DFT results

Crystal, Case, Functional, Remark, Result
O vacancy near the amorphous Al2O3/amorphous In3GaZn2O8 interface, "4.2 Å from interface 2 in a-In3GaZn2O8, coordinated by 3 In", HISS, one site in one model; a metastable level in HSE06; the glass itself may hold the carrier; the same calculation in HSE06 missed its lab check, "Et − Ev (+1/0), a-In3GaZn2O8 2.49 eV"
N-decorated O vacancy near the interface of amorphous HfO2 on amorphous In3GaZn2O8, 0.1 Å into the a-HfO2 from interface 1, DFT-r2SCAN, one site in one model; a metastable level in HSE06; the same calculation in HSE06 missed its lab check, "Et − Ev (+2/+1), a-In3GaZn2O8 0.25 eV; Et − Ev (+1/0), a-In3GaZn2O8 0.97 eV; Et − Ev (0/-1), a-In3GaZn2O8 0.75 eV"